Relaxed structures from a DFT study of interstitial B in MgZnO2 (Pmc21)

They can include metastable forms and reference structures, such as a clean host or a free molecule. Learned potentials proposed many of the starting structures, and made any amorphous part.

A periodic cell (BMg16O32Zn16, net moment 1 μB), relaxed in DD-RSH-CAM with forces of up to 0.32 eV/Å left:
65
Lattice="-6.5291 5.614 5.1527 -6.5291 5.614 -5.1527 -6.5291 -5.614 5.1527" pbc="T T T"
Mg -6.543 4.335 -2.619
O -4.865 3.639 -2.002
O -8.225 3.651 -1.999
O -9.86 6.554 -1.997
Mg -9.776 0.917 -0.032
Mg -6.547 0.929 -0.027
Mg -3.319 0.921 -0.031
Zn -8.148 3.722 0.004
Zn -4.951 3.724 0
Zn -11.43 3.819 -0.042
Mg -9.778 6.577 -0.031
Zn -11.403 9.336 0.031
O -11.379 1.909 0.42
O -8.17 1.827 0.575
O -4.926 1.829 0.575
O -13.078 4.699 0.603
O -9.771 4.71 0.578
O -11.437 7.445 0.575
O -13.074 10.31 0.606
O -6.551 4.511 0.85
Zn -14.914 2.02 2.41
Zn -11.236 2.037 2.402
Mg -6.546 -0.928 2.533
Mg -9.747 4.699 2.545
Mg -9.829 -0.935 2.577
Mg -3.266 -0.931 2.575
Zn -8.145 1.863 2.558
Zn -4.953 1.863 2.558
Mg -13.078 4.636 2.572
Zn -14.732 7.395 2.557
Zn -11.418 7.388 2.555
Mg -6.547 4.582 2.759
B -13.076 1.207 3.016
O -8.175 -1.802 3.138
O -4.917 -1.802 3.138
O -14.78 3.847 3.141
O -11.371 3.856 3.144
O -9.773 0.942 3.151
O -6.55 0.915 3.181
O -8.206 3.721 3.219
O -4.888 3.721 3.218
O -16.356 6.517 3.177
O -13.077 6.509 3.163
O -9.79 6.516 3.177
O -13.013 0.213 3.814
Zn -8.197 -1.798 5.111
Mg -6.549 0.943 5.142
Mg -9.849 0.962 5.119
Zn -14.708 3.721 5.132
Zn -11.444 3.725 5.136
Mg -6.548 -4.622 5.159
Zn -8.218 3.725 5.185
O -8.245 -3.705 5.577
O -9.855 -0.904 5.729
Mg -13.069 0.822 5.688
O -8.19 1.833 5.728
O -13.078 4.68 5.722
O -14.712 1.862 5.805
O -11.433 1.871 5.813
O -16.332 4.688 5.771
O -9.818 4.69 5.77
Mg -9.874 -0.916 7.697
Zn -14.746 1.926 7.801
Zn -11.404 1.925 7.807
O -13.076 0.912 8.272

A periodic cell (BMg16O32Zn16, charge -1), relaxed in DD-RSH-CAM with forces of up to 0.17 eV/Å left:
65
Lattice="-6.5291 5.614 5.1527 -6.5291 5.614 -5.1527 -6.5291 -5.614 5.1527" pbc="T T T"
Mg -6.571 4.416 -2.608
O -4.883 3.604 -2.045
O -8.228 3.657 -1.985
O -9.977 6.539 -1.975
Mg -9.779 0.908 -0.021
Mg -6.558 0.92 -0.045
Mg -3.332 0.939 -0.044
Zn -8.153 3.721 0.012
Zn -11.432 3.825 -0.043
Zn -4.989 3.76 -0.047
Mg -9.789 6.579 -0.036
Zn -11.407 9.324 0.037
Mg -13.085 1.006 0.063
O -11.365 1.922 0.381
O -4.952 1.85 0.545
O -8.169 1.826 0.566
O -13.091 4.7 0.595
O -9.77 4.717 0.576
O -11.452 7.432 0.569
O -13.066 10.295 0.585
O -6.578 4.519 0.877
Zn -14.863 1.796 2.442
Zn -11.292 2.107 2.444
Mg -6.555 -0.921 2.532
Zn -4.989 1.885 2.532
Mg -9.714 4.739 2.538
Zn -11.442 7.364 2.548
Mg -9.854 -0.925 2.577
Mg -3.272 -0.918 2.582
Zn -8.16 1.88 2.552
Mg -13.081 4.594 2.568
Zn -14.742 7.4 2.551
Mg -6.543 4.611 2.784
B -13.003 1.156 3.041
O -8.186 -1.787 3.136
O -4.926 -1.795 3.139
O -9.756 0.955 3.137
O -14.77 3.758 3.117
O -13.106 6.485 3.15
O -6.575 0.923 3.174
O -8.199 3.736 3.225
O -4.893 3.73 3.219
O -11.33 3.979 3.169
O -16.342 6.481 3.182
O -9.778 6.549 3.164
O -12.657 0.168 3.861
Zn -8.217 -1.806 5.121
Mg -6.567 0.942 5.135
Mg -9.887 0.969 5.096
Zn -14.704 3.695 5.099
Zn -11.44 3.733 5.132
Zn -8.225 3.734 5.192
O -8.266 -3.694 5.56
Mg -13.038 0.825 5.642
O -9.877 -0.897 5.716
O -8.209 1.835 5.722
O -13.092 4.679 5.72
O -14.7 1.844 5.8
O -16.325 4.669 5.763
O -9.817 4.71 5.779
O -11.422 1.901 5.865
Mg -9.849 -0.962 7.689
Zn -14.724 1.939 7.805
Zn -11.399 1.917 7.852
O -13.076 0.924 8.317

A periodic cell (BMg16O32Zn16, net moment 1 μB), relaxed in DD-RSH-CAM with forces of up to 0.21 eV/Å left:
65
Lattice="-6.5291 5.614 5.1527 -6.5291 5.614 -5.1527 -6.5291 -5.614 5.1527" pbc="T T T"
Mg -6.405 4.722 -2.595
O -8.074 3.709 -2.308
O -4.839 3.766 -2.019
O -9.785 6.496 -1.95
Zn -7.927 3.601 -0.323
Mg -6.405 0.847 -0.018
Mg -9.752 0.93 -0.02
Mg -13.025 0.969 -0.015
Zn -11.458 3.739 0.025
Zn -4.777 3.709 -0.039
Mg -13.041 6.569 -0.011
Mg -9.812 6.611 0.028
Zn -11.408 9.393 -0.041
Mg -3.195 1.082 0.146
O -8.037 1.705 0.45
O -6.363 4.669 0.474
O -11.378 1.874 0.58
O -4.87 1.857 0.641
O -13.055 4.705 0.593
O -11.436 7.525 0.556
O -13.011 10.355 0.597
B -9.096 4.3 1.178
O -10.249 4.996 1.218
Zn -8.154 1.804 2.406
O -8.491 3.973 2.407
Mg -6.526 4.694 2.416
Mg -3.256 -0.947 2.541
Zn -11.387 7.507 2.545
Mg -9.748 -0.946 2.56
Mg -6.51 -0.935 2.636
Zn -14.653 1.876 2.643
Zn -11.402 1.875 2.58
Zn -4.905 1.882 2.613
Mg -13.067 4.627 2.559
Zn -14.647 7.325 2.579
O -9.754 0.939 3.148
O -4.948 3.779 3.127
O -4.846 -1.851 3.192
O -8.129 -1.847 3.172
O -13.026 0.927 3.191
O -6.552 0.955 3.179
O -14.705 3.76 3.189
O -16.311 6.498 3.182
O -12.971 6.483 3.167
O -11.559 3.677 3.327
Mg -10.036 4.827 3.293
O -9.78 6.718 3.375
Mg -13.04 0.92 5.141
Mg -9.777 0.921 5.126
Zn -8.131 -1.864 5.151
Zn -14.685 3.747 5.177
Zn -11.526 3.623 5.281
Zn -8.088 3.706 5.624
O -9.786 4.707 5.574
O -8.152 1.805 5.738
O -8.073 -3.722 5.812
O -9.732 -0.925 5.759
O -14.68 1.832 5.751
O -11.403 1.78 5.795
O -16.314 4.694 5.756
O -13.05 4.652 5.844
Mg -9.803 -0.973 7.718
Zn -14.681 1.883 7.748
Zn -11.407 1.836 7.772
O -13.061 0.891 8.322

A periodic cell (BMg16O32Zn16, charge +2, net moment 1 μB), relaxed in HSE06 with forces of up to 0.23 eV/Å left:
65
Lattice="-6.5291 5.614 5.1527 -6.5291 5.614 -5.1527 -6.5291 -5.614 5.1527" pbc="T T T"
Mg -6.358 4.809 -2.323
O -4.844 3.726 -1.883
O -8.091 3.845 -1.924
O -9.79 6.6 -1.891
Mg -9.824 4.7 -1.774
Mg -3.197 0.877 -0.136
Mg -13.09 0.903 0.032
Zn -11.622 3.701 0.042
Zn -11.447 9.389 0.027
Mg -9.863 0.904 0.098
Mg -6.447 0.898 0.101
Zn -8.076 3.719 0.119
Zn -4.82 3.684 0.08
Mg -9.821 6.748 0.081
O -9.824 4.724 0.36
O -8.155 1.823 0.523
O -4.785 1.777 0.591
O -11.484 1.86 0.596
O -6.487 4.685 0.626
O -13.139 4.798 0.594
O -11.537 7.508 0.6
O -13.003 10.329 0.823
Zn -14.413 9.1 1.262
Mg -9.949 4.774 2.344
Zn -8.184 1.657 2.483
Mg -9.774 -1.047 2.571
Mg -6.502 -1.023 2.564
Zn -14.7 1.877 2.581
Zn -11.469 1.879 2.555
Zn -4.853 1.866 2.561
Mg -16.358 4.645 2.619
Mg -13.116 4.677 2.563
Mg -6.523 4.669 2.583
Zn -11.51 7.516 2.59
O -8.326 3.777 2.995
Zn -14.699 7.324 2.957
O -9.862 0.85 3.074
O -6.505 0.879 3.058
O -11.445 3.774 3.062
O -9.826 6.562 3.052
O -8.134 -1.865 3.206
O -4.909 -1.903 3.213
O -4.95 3.733 3.194
O -14.713 3.759 3.164
O -13.062 1.033 3.299
O -16.38 6.49 3.289
O -13.017 6.478 3.304
B -8.715 3.516 4.286
O -8.324 2.286 4.838
Mg -6.567 1.011 5.014
Zn -11.489 3.654 5.031
Mg -9.87 0.921 5.053
Zn -14.665 3.756 5.134
O -9.425 4.395 5.076
Zn -8.197 -1.89 5.182
Mg -13.068 0.987 5.253
O -8.184 -3.79 5.742
O -9.777 -0.873 5.799
O -14.678 1.905 5.795
O -11.394 1.869 5.768
O -16.31 4.641 5.768
O -12.98 4.632 5.758
Zn -14.668 1.888 7.762
Zn -11.419 1.85 7.76
O -13.069 0.886 8.361

A periodic cell (BMg16O32Zn16, charge +2, atomic moments summing to 0.6 μB), relaxed in r2SCAN with forces of up to 0.13 eV/Å left:
65
Lattice="-6.5291 5.614 5.1527 -6.5291 5.614 -5.1527 -6.5291 -5.614 5.1527" pbc="T T T"
Mg -6.525 4.628 -2.476
O -8.201 3.749 -1.957
O -4.918 3.709 -1.926
O -9.808 6.491 -1.926
Mg -6.56 1.02 -0.024
Mg -3.286 1.05 -0.008
Zn -4.931 3.718 0.044
Zn -8.168 3.766 0.036
Mg -12.997 6.543 -0.019
Mg -9.761 6.588 0.044
Zn -11.42 9.356 0.005
Mg -13.225 0.812 0.243
Zn -11.407 3.883 0.353
O -8.146 1.905 0.63
O -4.93 1.854 0.633
O -6.518 4.733 0.637
O -11.407 7.472 0.586
O -11.505 1.762 0.675
O -13.091 4.736 0.71
O -9.734 4.743 0.706
O -13.059 10.195 0.723
Mg -9.762 0.915 0.824
O -4.747 -2.271 2.257
Mg -6.485 -1.022 2.436
Mg -3.203 -0.918 2.485
Zn -14.626 7.58 2.455
Zn -7.955 1.912 2.619
Zn -4.857 1.899 2.609
Mg -6.497 4.717 2.611
Zn -11.444 7.474 2.554
Mg -9.765 -1.15 2.665
Zn -14.771 1.942 2.654
Zn -11.51 1.894 2.715
Mg -13.132 4.708 2.664
Mg -9.73 4.702 2.666
O -9.761 0.878 2.938
O -11.431 3.791 3.102
O -8.044 -1.895 3.183
O -6.441 0.806 3.165
O -13.109 0.928 3.203
O -14.805 3.849 3.162
O -8.105 3.754 3.172
O -4.875 3.794 3.169
O -13.13 6.591 3.169
O -9.8 6.583 3.189
Zn -5.109 -3.499 3.858
Mg -9.643 0.841 4.918
Zn -14.743 3.742 5.134
Zn -8.12 3.729 5.138
Zn -11.407 3.978 5.056
Zn -8.086 -1.905 5.169
Mg -13.063 0.952 5.161
O -9.771 -0.948 5.626
O -11.269 1.844 5.56
O -8.14 1.829 5.637
O -13.093 4.735 5.631
O -9.723 4.767 5.655
O -8.217 -3.727 5.844
O -14.638 1.88 5.774
O -16.33 4.625 5.843
B -10.89 2.113 6.856
Mg -9.865 -0.864 7.594
O -10.17 1.225 7.65
Zn -14.654 1.837 7.761
O -13.091 0.908 8.547

A periodic cell (BMg16O32Zn16, charge +2, net moment 1 μB), relaxed in DD-RSH-CAM with forces of up to 0.16 eV/Å left:
65
Lattice="-6.5291 5.614 5.1527 -6.5291 5.614 -5.1527 -6.5291 -5.614 5.1527" pbc="T T T"
Mg -6.368 4.796 -2.343
O -4.851 3.731 -1.889
O -8.106 3.845 -1.926
O -9.788 6.599 -1.87
Mg -9.83 4.708 -1.731
Mg -3.193 0.897 -0.149
Mg -13.092 0.897 0.038
Zn -11.456 9.384 0.028
Mg -9.862 0.891 0.101
Mg -6.441 0.889 0.102
Zn -11.619 3.687 0.054
Zn -8.08 3.713 0.128
Zn -4.823 3.691 0.075
Mg -9.812 6.742 0.092
O -9.829 4.72 0.372
O -8.151 1.813 0.532
O -11.482 1.843 0.6
O -4.784 1.776 0.592
O -6.492 4.682 0.629
O -13.136 4.794 0.597
O -11.522 7.502 0.603
O -13.016 10.323 0.821
Zn -14.489 9.151 1.242
Mg -9.957 4.783 2.356
Zn -8.176 1.654 2.499
Mg -9.78 -1.038 2.575
Mg -6.496 -1.02 2.565
Zn -14.7 1.874 2.59
Zn -11.472 1.866 2.555
Zn -4.847 1.862 2.567
Mg -16.355 4.658 2.615
Mg -13.119 4.686 2.563
Mg -6.508 4.683 2.576
Zn -11.508 7.515 2.595
O -11.453 3.77 3.047
O -8.329 3.783 2.968
O -9.82 6.567 3.049
Zn -14.697 7.34 3.004
O -9.858 0.85 3.076
O -6.497 0.872 3.068
O -8.135 -1.858 3.195
O -4.907 -1.898 3.228
O -4.946 3.738 3.186
O -14.714 3.763 3.159
O -13.061 1.012 3.295
O -16.381 6.485 3.304
O -13.014 6.475 3.314
B -8.708 3.516 4.247
O -8.321 2.309 4.803
Mg -9.868 0.927 5.046
Mg -6.54 1.001 5.016
Zn -11.491 3.648 5.019
O -9.418 4.39 5.032
Zn -14.669 3.752 5.136
Zn -8.196 -1.882 5.176
Mg -13.063 0.977 5.241
O -8.183 -3.789 5.742
O -9.778 -0.866 5.795
O -14.669 1.895 5.791
O -11.395 1.865 5.762
O -16.314 4.634 5.777
O -12.98 4.629 5.76
Zn -11.413 1.849 7.767
Zn -14.659 1.891 7.757
O -13.069 0.886 8.369
